Calculated properties

We ran MACE-MPA-0 (machine-learned potential) on β-ZrSi ((010) in-plane biaxial strain of -0.75%) and found that its strain energy is 2.438 meV atom⁻¹ and its average of the two in-plane principal stresses (tension taken as positive) is -3.002 GPa. We ran GFN1-xTB (tight binding) on CdMgGa4O8 [F-43m] ((001) in-plane biaxial strain of +2%) and found that its strain energy is 2.182 meV atom⁻¹ and its average of the two in-plane principal stresses (tension taken as positive) is 1.469 GPa. When In2Ga2P3Sb [Amm2] (-1.6% uniaxial strain along [100]) is calculated with PBE, the strain energy is 1.874 meV atom⁻¹ and the tension-positive uniaxial stress is -1.452 GPa. We ran MACE-MPA-0 (machine-learned potential) on NbCo6Ge3Si3 [P6mm] (strained +1.5% in shear between [0001] and [1-100]) and found that its strain energy is 0.590 meV atom⁻¹ and its shearing stress is 1.015 GPa. We ran PBE+D3(BJ) on BiSbTe3 [R3m] (+4.5% shear strain between [11-20] and [1-100]) and found that its strain energy is 6.119 meV atom⁻¹ and its shearing stress is 1.322 GPa. When Li4Mg2PbSn [R-3m] (-1.5% uniaxial strain along [0001]) is calculated with MACE-MPA-0 (machine-learned potential), the strain energy is 1.008 meV atom⁻¹ and the tension-positive uniaxial stress is -1.160 GPa. When CoPt3Ge4 [Pm] (+1.6% biaxial strain in the (010) plane) is calculated with MACE-MPA-0 (machine-learned potential), the strain energy is 4.179 meV atom⁻¹ and the average of the two in-plane principal stresses (tension taken as positive) is 2.576 GPa. We ran GFN1-xTB (tight binding) on In3AlN4 [C2/m] (-1% axial strain in the [010] direction) and found that its strain energy is 0.703 meV atom⁻¹ and its tension-positive uniaxial stress is -1.681 GPa. When V4CN3 [Pm-3m] (-1.2% uniaxial strain along [001]) is calculated with r2SCAN (remark: doubtful), the strain energy is 2.834 meV atom⁻¹. We ran PET-OMAD-S (machine-learned potential) on LiInO2 [R-3m] (-0.75% axial strain in the [0001] direction) and found that its strain energy is 0.237 meV atom⁻¹ and its tension-positive uniaxial stress is -0.944 GPa. We ran PBE on In6PNAs4 [Pmm2] ((001) in-plane biaxial strain of +1.2%) and found that its strain energy is 1.751 meV atom⁻¹ and its average of the two in-plane principal stresses (tension taken as positive) is 0.868 GPa. When In2GaTe2Se [Immm] (under uniaxial strain of +3% in the [010] direction, other dimensions fixed) is calculated with PET-MAD-S 1.6 (machine-learned potential), the strain energy is 5.330 meV atom⁻¹ and the tension-positive uniaxial stress is 2.005 GPa.